DFT results

Task: estimate the GW (G₀W₀@PBE) result for Na2SnMoO6 (R-3, #148).
Answer: calculated bandgap 3.66 eV

Task: estimate the PBEsol result for TaNbO4 (Cmmm, #65) (at 2.5 gigapascals).
Answer: calculated bandgap 0.00 eV